a mean-field microkinetic model on r2SCAN+rVV10//rev-vdW-DF2 (worse than guessing on published processes) predicts that thermal ALD of Rh on the Rh(111) surface from alternating pulses of [RhCl(PF3)2]2 and H2O (doses: 10 Pa for 2 s then 100 Pa for 10 s, with 5 s purges) (remark: this model missed its lab check; the slab's lower magnetic state isn't used; no growth of Rh; that may be false, as this functional puts deposition too far uphill) has a net Rh deposition per ALD cycle at 100 °C of 0.00 atoms/nm² and a net Rh deposition per ALD cycle at 200 °C of 0.00 atoms/nm².